First-principles data

When NaLi3H8O4Cl4 in C2/m is calculated with PBE, the mean distance from Li to its 2 nearest neighbours is 2.051 Å and the mean distance from Na to its 2 nearest neighbours is 2.400 Å.